- clean germanium (111) surface with a 2×2 array of adatoms, reaction GeH3SiH3(g) → GeH2SiH3* + H* (dissociative adsorption; GeH2SiH3 goes to the Ge rest atom and H to the Ge adatom) at an adatom and the nearest rest atom (bare Ge and bare Ge), 1.66 nm² surface cell: r2SCAN+rVV10 TS distance between the two Ge atoms that become bonded 2.78 angstrom, d(H–Ge) at the TS (bond formed) 1.93 angstrom, d(Ge–H) at the TS (bond cleaved) 1.78 angstrom, lower bound on the imaginary mode frequency at the first-order saddle point 144 cm⁻¹